{"compound": "the gas-phase reaction SnMe3(NHiPr) → SnMe3(NH2) + propene", "method": "ωB97M(2)//PBE0-D3(BJ)", "remark": "not checked against measurements", "reaction enthalpy at 298 K [kJ/mol]": 67.7}
{"compound": "gas-phase reaction AlH2Br → AlHBr + H", "method": "RPBE//PBE0-D3(BJ)", "remark": "not checked against measurements", "reaction enthalpy at 298 K [kJ/mol]": 316.7}
{"compound": "gas-phase reaction SiCl3(NiPr2) → SiCl3(NHiPr) + propene", "method": "ωB97M(2)//PBE0-D3(BJ)", "remark": "not checked against measurements", "reaction enthalpy at 298 K [kJ/mol]": 61.8}
{"compound": "gas-phase reaction AsH2(OEt) → AsH + EtOH", "method": "CCSD(T)//PBE0-D3(BJ)", "remark": "not checked against measurements", "reaction enthalpy at 298 K [kJ/mol]": 131.0}
{"compound": "gas-phase ligand exchange Ru(C2H5)Cp(CO)2 + Al(CH3)3 → Ru(CH3)Cp(CO)2 + Al(C2H5)(CH3)2", "method": "ωB97M-V//ωB97X-D3(BJ)", "remark": "not checked against measurements", "enthalpy of reaction at 298 K [kJ/mol]": 13.1, "ΔG of reaction at 100 °C and 1 bar [kJ/mol]": 9.0, "ΔG of reaction at 200 °C and 1 bar [kJ/mol]": 7.7, "ΔG of reaction at 300 °C and 1 bar [kJ/mol]": 6.5, "ΔG of reaction at 400 °C and 1 bar [kJ/mol]": 5.2}
{"compound": "gas-phase reaction (CH3)2NNH2 → N(CH3)2 + NH2", "method": "PBE0-D3(BJ)", "remark": "not checked against measurements", "reaction enthalpy at 298 K [kJ/mol]": 248.9, "Δ_rS(298 K, 1 bar) [J/(mol K)]": 174}
{"compound": "gas-phase addition reaction of MoO2Cl2 with H2O giving MoO(OH)2Cl2", "method": "PBE0-D3(BJ)//ωB97X-D3(BJ)", "remark": "not checked against measurements", "enthalpy of reaction at 298 K [kJ/mol]": 0.8}
{"compound": "gas-phase abstraction Ru(C6H6)(chd) + NH2 → Ru(cyclo[CH2CHCHCHCHCH])(C6H6) + NH3", "system": "chd: 1,3-cyclohexadiene", "method": "PBE0-D3(BJ)//ωB97X-D3(BJ)", "remark": "the same calculation in ωB97M-V missed its lab check on transition metals' reaction enthalpies", "enthalpy of reaction at 298 K [kJ/mol]": -87.3}
{"compound": "gas-phase reaction between WBr5 and SiH3 yielding WBr4 and SiH3Br by abstraction", "method": "CCSD(T)//ωB97X-D3(BJ)", "remark": "the same calculation in ωB97M-V missed its lab check on transition metals' reaction enthalpies; strong spin-orbit coupling is left out", "enthalpy of reaction at 298 K [kJ/mol]": -197.7}
{"compound": "insertion GaF3(g) + SiH2(g) → Ga(SiH2F)F2(g)", "method": "r2SCAN-D4//ωB97X-D3(BJ)", "enthalpy of reaction at 298 K [kJ/mol]": -329.6}
{"compound": "bimolecular gas-phase exchange TaI5 + AlH(CH3)2 → TaHI4 + Al(CH3)2I", "method": "PBE0-D3(BJ)//ωB97X-D3(BJ)", "remark": "not checked against measurements", "enthalpy of reaction at 298 K [kJ/mol]": -63.7}
{"compound": "reaction PtCl2(CO)2(g) + Si2H6(g) → Pt(SiH3)Cl(CO)2(g) + SiH3Cl(g)", "method": "CCSD(T)//ωB97X-D3(BJ)", "remark": "not checked against measurements", "enthalpy of reaction at 298 K [kJ/mol]": -113.3}
{"compound": "gas-phase reaction Al(CH3CH(CH2)CH3)2(Me-amd) → Al(CH3NC(CH2)NCH3)(CH3CH(CH2)CH3) + CH3CH(CH3)CH3", "system": "Me-amd: N,N'-dimethylacetamidinate", "method": "r2SCAN-D4//PBE0-D3(BJ)", "remark": "not checked against measurements", "reaction enthalpy at 298 K [kJ/mol]": 132.2}
{"compound": "gas-phase protolysis Si(CH3)3(N(CH3)2) + HCl → SiCl(CH3)3 + HN(CH3)2", "method": "r2SCAN-D4//ωB97X-D3(BJ)", "enthalpy of reaction at 298 K [kJ/mol]": -59.0}
{"compound": "gas-phase oxidative addition MoCp2 + SiH2Cl2 → Mo(SiH2Cl)Cp2Cl", "method": "PW6B95-D3(BJ)//ωB97X-D3(BJ)", "remark": "the same calculation in ωB97M-V missed its lab check on transition metals' reaction enthalpies", "enthalpy of reaction at 298 K [kJ/mol]": -146.1}
{"compound": "gas-phase reaction Rh(EtCp)(cod) → RhH(cod) + cyclo[C(CHCH3)CHCHCHCH]", "system": "cod: 1,5-cyclooctadiene", "method": "r2SCAN-D4//PBE0-D3(BJ)", "remark": "not checked against measurements", "reaction enthalpy at 298 K [kJ/mol]": 308.5}